Calculated properties

Crystal  Symmetry  System  Method  Remark  Result
hcp thulium  P6_3/mmc  (10-12) surface plane  r2SCAN  -  γ_surf 1.2 J m⁻²
MnP-type chromium(III) phosphide  -  (101) surface plane  RPBE  on (101), nearest to P  RPBE dissociative adsorption energy of CO (adjacent fragments) 0.24 eV
CuCdVO4  Cmcm  -  HSE06  -  theoretical smallest direct gap 2.43 eV; theoretical band gap including spin-orbit coupling 2.33 eV
ZnCdSi2P4  I-4  -  HSE06  -  theoretical smallest direct gap 2.13 eV
AlLa5Si2O13  Pm  -  the study of doping limits (r2SCAN, against HSE06's band edges)  -  n-type pinning energy below the CBM 1.43 eV; p-type Fermi level limit above Ev 2.33 eV
CrNiTe4  P2/m  -  r2SCAN+rVV10  -  cell volume per atom 25 Å³/atom
AgAsSe2  R-3m  (21-34) surface plane  r2SCAN  perhaps lowered by a distortion  γ_surf 0.2 J m⁻²
LaCuO3  R-3c  -  r2SCAN+rVV10  -  density 7.32 g/cm³; E_compound − E_competing phases -49 meV per atom; cohesive energy 5.72 eV atom⁻¹
Bi12Rh4Sr  Im-3  (100) surface plane  r2SCAN+rVV10  -  γ_surf 0.8 J m⁻²
Sn2Ba  P-3m1  (01-11) surface plane  r2SCAN+rVV10  -  electron work function 3.7 eV
Al3AgAs2Te2  P-4m2  -  HSE06  -  theoretical smallest direct gap 1.66 eV; theoretical band gap including spin-orbit coupling 1.49 eV
Ag18RuN6Se5O18  P3  -  r2SCAN  -  bulk modulus B0 54 GPa
tantalum diphosphide  C2/m  (111) surface plane  r2SCAN  -  electron work function 4.8 eV
Cu2GeTeS2  Imm2  -  r2SCAN+rVV10  -  theoretical E_gap 0.3 eV
BaYFe2O5  Pmma  (101) surface  r2SCAN  -  γ_surf 0.9 J m⁻²
Zr2Zn3Al  R-3m  (10-11) surface  r2SCAN  -  γ_surf 1.8 J m⁻²